Ti5CuBi3 (P63/mcm) was studied in r²SCAN, where its net magnetic moment equals 0.00 μB/atom.
K2VF5 (P4/mmm) was studied in r²SCAN, where its volume equals 17.3 Å³/atom.
CuGeAsS (Pca21) was studied in r²SCAN+rVV10, where its bulk modulus equals 79 GPa.
Within r²SCAN+rVV10, Hg2ReO5 (P-1) is found to have a shear modulus of 11 GPa and a Young's modulus of 29 GPa.
chalcopyrite CuAlSe2 (I-42d) (temperature: 300, grain: 1) was studied in r²SCAN, where its lattice thermal conductivity along c at 300 K by the Boltzmann equation in r2SCAN equals 6.13 W/(m K).
The (100) surface plane of ZnGaAlS4 (I-4) was studied in r²SCAN, where its surface energy equals 0.69 J/m2.
Cd2SiS4 (I-4) was studied in r²SCAN+rVV10, where its density equals 3.99 g/cm³, its energy above competing phases equals 19 meV/atom and its cohesive energy equals 3.60 eV/atom.
Cu2SnSeS2 (Cmc21) was studied in r²SCANh, where its computed band gap equals 0.59 eV.
B1 magnesium sulfide was studied in r²SCAN, where its lattice thermal conductivity in its best direction at 300 K by the Boltzmann equation in r2SCAN equals 17.00 W/(m K).
ordered Ba0.8Ca0.2ZrO3 (P4/mmm) was studied in r²SCAN, where its volume equals 14.7 Å³/atom.
Ag2BeGeTe4 (I-4) was studied in HSE06+D3, where its computed least direct gap equals 1.37 eV, its density equals 6.18 g/cm³ and its energy above competing phases equals 19 meV/atom.
Ba2HfS4 (I4/mmm) was studied in HSE06+D3, where its volume equals 26.4 Å³/atom.